DFT results

[r²SCAN] monoclinic LuBrI₂ (space group P2₁/m), in the unit cell of LaBrI₂: lowest zone-center optical phonon frequency (negative if imaginary) = 21.77 cm^-1, average electronic part of the relative permittivity = 4.649, polarization-averaged long-wavelength refractive index = 2.156
[r²SCAN] tetragonal In₄GaAs₄Sb (space group I4̄m2): lowest zone-center optical phonon frequency (negative if imaginary) = 37.09 cm^-1